Simulation summary

Task: estimate the PET-MAD-S 1.6 (machine-learned potential) result for AgAuNb16 (C2/m).
Answer: formation energy from the elements 0.01 eV/atom

Q: What does HSE06 hybrid DFT give for Ag2GeS2Se2Zn (Fmm2)?
A: The formation energy from the elements is -0.43 eV/atom.

Task: estimate the DFT (PBEsol) result for O6Sc2SnZn (R3).
Answer: formation energy from the elements -2.60 eV/atom

Q: What does mBEEF give for C14H10N2 (P21/c) (remark: doubtful: it includes the strain energy of another functional's geometry)?
A: The formation energy from the elements is -0.04 eV/atom.

Q: What does DFT (PBEsol) give for Au4GePd4 (I4/mmm)?
A: The formation energy from the elements is -0.14 eV/atom.

Task: estimate the r2SCAN meta-GGA result for Pd4In3 (R-3).
Answer: formation energy from the elements -0.57 eV/atom

Task: estimate the PET-OMat-S (machine-learned potential) result for PtCd3 (I4/mmm).
Answer: formation energy from the elements -0.20 eV/atom

Task: estimate the r2SCAN meta-GGA result for CoGe2Ir3 (P3m1) (remark: doubtful: it includes the strain energy of another functional's geometry).
Answer: formation energy from the elements -0.09 eV/atom

Task: estimate the AM05 result for C2In2TaZr3 (P3m1) (remark: doubtful: it includes the strain energy of another functional's geometry).
Answer: formation energy from the elements -0.69 eV/atom

Task: estimate the PET-OMat-S (machine-learned potential) result for As2Br2SeTe (P1) (remark: doubtful: it includes the strain energy of another functional's geometry).
Answer: formation energy from the elements -0.22 eV/atom

Task: estimate the rev-vdW-DF2 result for ZrSn2S3Se3 (R3).
Answer: formation energy from the elements -0.73 eV/atom

Q: What does DFT (PBEsol) give for Al5Cu4Ni (P3m1)?
A: The formation energy from the elements is -0.12 eV/atom.

Q: What does WC give for AlCu3Ni (I4mm) (remark: doubtful: it includes the strain energy of another functional's geometry)?
A: The formation energy from the elements is -0.11 eV/atom.

Task: estimate the HSE06 hybrid DFT result for SiZn2 (Fm-3m).
Answer: formation energy from the elements 0.13 eV/atom

Q: What does r2SCAN meta-GGA give for Y5OSe4 (I4/m)?
A: The formation energy from the elements is -2.10 eV/atom.

Task: estimate the r2SCAN+D3(BJ) result for Ba2GeMg2Si (Pmc21).
Answer: formation energy from the elements -0.51 eV/atom

Q: What does r2SCAN+SOC give for Cu2PbTe3 (Imm2) (remark: doubtful: it includes the strain energy of another functional's geometry)?
A: The formation energy from the elements is -0.13 eV/atom.

Task: estimate the MACE-MPA-0 (machine-learned potential) result for In5GaP3As3 (Cm).
Answer: formation energy from the elements -0.26 eV/atom

Q: What does DFT-LDA give for Ge2I6Mg (C2/m) (remark: doubtful: it includes the strain energy of another functional's geometry)?
A: The formation energy from the elements is -0.93 eV/atom.

Task: estimate the rVV10 result for MoNbS6W (P3m1).
Answer: formation energy from the elements -1.00 eV/atom

Q: What does rev-vdW-DF2 give for ordered Hf0.5Ti0.5Se2 (C2/m)?
A: The formation energy from the elements is -1.23 eV/atom.

Q: What does r2SCAN+D4 give for In2S4Te (C2/m)?
A: The formation energy from the elements is -0.52 eV/atom.

Q: What does r2SCAN meta-GGA give for BiInS2 (R-3m)?
A: The formation energy from the elements is -0.53 eV/atom.

Task: estimate the RPA@r2SCAN result for B3N4Sc (Amm2).
Answer: formation energy from the elements -0.78 eV/atom

Q: What does BLYP give for alpha-AgAlO2?
A: The formation energy from the elements is -2.17 eV/atom.

Q: What does MACE-MPA-0 (machine-learned potential) give for CdMn8Ta3 (P3m1)?
A: The formation energy from the elements is -0.13 eV/atom.

Q: What does r2SCAN meta-GGA give for Ge2SnSeTe2 (Immm) (remark: doubtful: it includes the strain energy of another functional's geometry)?
A: The formation energy from the elements is -0.11 eV/atom.

Task: estimate the OFR2 result for AgInSr6 (I4/mmm) (remark: doubtful: it includes the strain energy of another functional's geometry).
Answer: formation energy from the elements -0.17 eV/atom

Task: estimate the r2SCAN meta-GGA result for CoNi3Pd2 (P3m1) (remark: doubtful: it includes the strain energy of another functional's geometry).
Answer: formation energy from the elements 0.08 eV/atom

Task: estimate the DFT (PBEsol) result for ordered ScAs0.5Sb0.5 (Imma).
Answer: formation energy from the elements -1.15 eV/atom

Task: estimate the LAK result for ordered Mo0.5W0.5Ge2 (F222) (remark: doubtful: it includes the strain energy of another functional's geometry).
Answer: formation energy from the elements 0.24 eV/atom

Task: estimate the HSE06 hybrid DFT result for Be3MgPo4 (P-43m).
Answer: formation energy from the elements -0.27 eV/atom